We ran HSE06 ΔSCF on r2SCAN+rVV10 geometries on a Cl atom (in AlCl3; bonded to Al; one of 6 alike) of reacted Al2Cl6 (split into 2 × AlCl3 (on O)) on α-cristobalite SiO2(101) with 4.9 single silanols per nm² (coverage 0.61 per nm²) (remark: not checked against measurements; other products may be lower) and found that its core-level Cl 2p3/2 binding-energy shift (relative to Cl bonded to Al in gaseous Al2Cl6) is -1.39 eV.
When a Cl atom (in Cl3Hf; bonded to Hf) of the adsorbed product of the step HfCl4 → HfCl3* + Cl* on Ru(0001), with a quarter layer of O in hcp hollows (2×2) (coverage 0.99 per nm²) is calculated with PBEsol ΔSCF on r2SCAN+rVV10 geometries (remark: not checked against measurements; the product may have lower forms), the core-level Cl 2p3/2 binding-energy shift (relative to Cl bonded to Hf in gaseous HfCl4, after adding the adsorbate-free surface's work function) is -2.66 eV.
We ran HSE06 ΔSCF on r2SCAN+rVV10 geometries on a Cl atom (bonded to Al of the surface) of reacted SiCl4 (split into Cl3Si (on Al and O) and Cl (on Al)) on clean α-Al₂O₃(0001) (coverage 0.73 per nm²) (remark: not checked against measurements; other products may be lower) and found that its core-level Cl 2p3/2 binding-energy shift (relative to Cl bonded to Si in gaseous SiCl4) is -3.90 eV.